a-InGaZnO4 with OH coverage of 6.9 nm⁻², Zn atom (in HOZn; bonded to O, and to 3 O of the surface) of the adsorbed product of the step O-ZnEt* + H2O → O-Zn(OH)* + C2H6 (earlier: ZnEt2 binds at O-H and loses Et as C2H6), at a coverage of 0.86/nm² / PBEsol ΔSCF on r2SCAN+rVV10 geometries (remark: its lab check passed, but had no case like this; one small patch, and a learned potential made the glass; the surface is metastable, as it has a lower form; its calibration, in a metal, may not carry over; the product may have lower forms) / Zn 2p3/2 core-electron binding energy (CEBE) from the adsorbate-free substrate's vacuum level on a scale anchored to one measured line 1026.70 eV
hydroxylated wurtzite ZnO(0001) (5.6 bridging OH/nm²), surface Zn atom (bonded to 3 O, and to O of the adsorbate; 1.4 Å below the adsorbate-free surface's top heavy atom; one of 2 alike) beside reacted acetylacetone (enol) (split into C5H7O2 (on Zn) and H (on O)), at a coverage of 0.92/nm² / PBEsol ΔSCF on r2SCAN+rVV10 geometries (remark: the slab has an unscreened polarization field; the slab's own field lowers the top's lines by roughly 0.2 eV against the substrate's; its calibration, in a metal, may not carry over; other products may be lower) / Zn 2p3/2 core-electron binding energy (CEBE) from the adsorbate-free substrate's vacuum level on a scale anchored to one measured line 1024.22 eV